First-principles data

Calculations on Ti$_{5}$Pd in No. 123 with DFT-HSE06 (remark: without LO-TO splitting) yield a highest zone-center phonon frequency of 282 cm-1.
Calculations on BaNi2Sn2O7 in I4/mmm with rigid-ion Morse (force field) (remark: not the ground state; without LO-TO splitting) yield a highest zone-center phonon frequency of 720 cm-1.
Calculations on titanium digermanide (TiGe$_{2}$) in No. 139 with DFT-HSE06 (remark: without LO-TO splitting) yield a highest zone-center phonon frequency of 196 cm-1.
Calculations on BSiPN$_{4}$ in No. 146 (+3% biaxial strain in the (10-10) plane) with DFT-PBEsol (remark: without LO-TO splitting) yield a highest zone-center phonon frequency of 1253 cm-1.
Calculations on PtAg$_{3}$ in No. 221 (+3% uniaxial strain along [111]) with DFT-r2SCAN (remark: doubtful: differences from other cells or methods may come from unequal k-meshes, smearings or other settings; without LO-TO splitting) yield a highest zone-center phonon frequency of 177 cm-1.
With DFT-PBEsol, we obtain for manganese aluminum (MnAl) in No. 221 (-1% biaxial strain in the (111) plane) (remark: without LO-TO splitting) a highest zone-center phonon frequency of 362 cm-1.
With DFT-r2SCAN, we obtain for InAl$_{2}$NAs$_{2}$ in No. 44 (-2.25% biaxial strain in the (100) plane, other dimensions held) (remark: without LO-TO splitting) a highest zone-center phonon frequency of 762 cm-1.
Calculations on La$_{3}$FeSb in No. 99 with DFT-PBEsol (remark: without LO-TO splitting) yield a highest zone-center phonon frequency of 132 cm-1.
With DFT-r2SCAN, we obtain for tetragonal Ag2AuTe4TiTl in P-42m, No. 111 (remark: without LO-TO splitting) a highest zone-center phonon frequency of 267 cm-1.
Calculations on In$_{5}$N$_{2}$PAs$_{2}$ in No. 160 (+1.6% biaxial strain in the (0001) plane) with DFT-PBEsol (remark: without LO-TO splitting) yield a highest zone-center phonon frequency of 506 cm-1.
Calculations on Hf2TiTe6 in P-3m1 (+2% biaxial strain in the (0001) plane, other dimensions held) with rVV10 (remark: without LO-TO splitting) yield a highest zone-center phonon frequency of 217 cm-1.
Calculations on VN$_{2}$F$_{4}$ in No. 2 with DFT (LDA) (remark: without LO-TO splitting) yield a highest zone-center phonon frequency of 2323 cm-1.
Calculations on SnSi4O9 in C2 with DFT-PBEsol (remark: without LO-TO splitting) yield a highest zone-center phonon frequency of 1067 cm-1.
Calculations on Ti$_{2}$Cu in No. 11 with DFT-r2SCAN (remark: without LO-TO splitting) yield a highest zone-center phonon frequency of 277 cm-1.
Measurements on unstrained GeO2 (rutile, P42/mnm) find a highest zone-centre phonon of 870 cm⁻¹ (single crystal, B2g, Raman). With DFT-PBEsol, we obtain for GeO2 in Ima2 (-2% uniaxial strain along [100]) (remark: without LO-TO splitting) a highest zone-center phonon frequency of 970 cm-1.
With HSEsol, we obtain for TiZn$_{2}$Si in No. 123 (+2% biaxial strain in the (001) plane) (remark: without LO-TO splitting) a highest zone-center phonon frequency of 316 cm-1.